Simulation summary

According to hybrid DFT (HSE06), Nb on Al's site in wurtzite AlN (P63mc) has a distance from the Nb atom to its nearest neighbour, N (charge -1) of 2.08 Å, a displacement of the Nb atom from the lattice site (charge -1) of 0.22 Å, a distance from the Nb atom to its nearest neighbour, N (charge -2) of 2.11 Å and a displacement of the Nb atom from the lattice site (charge -2) of 0.22 Å.
According to DFT (r2SCAN), Nb_Si in beta-Si3N4 (P63/m, hexagonal) (remark: this charge state isn't settled) has a distance from the Nb atom to its nearest neighbour, N (charge -2) of 2.02 Å, a displacement of the Nb atom from the lattice site (charge -2) of 0.43 Å, a distance from the Nb atom to its nearest neighbour, N (charge -4) of 1.81 Å and a displacement of the Nb atom from the lattice site (charge -4) of 0.79 Å.
At the r2SCAN+rVV10 level, Nb_B in hexagonal BN shows a distance from the Nb atom to its nearest neighbour, N (charge -1) of 1.99 Å, a displacement of the Nb atom from the lattice site (charge -1) of 1.39 Å, a distance from the Nb atom to its nearest neighbour, N (charge -2) of 2.03 Å and a displacement of the Nb atom from the lattice site (charge -2) of 1.44 Å.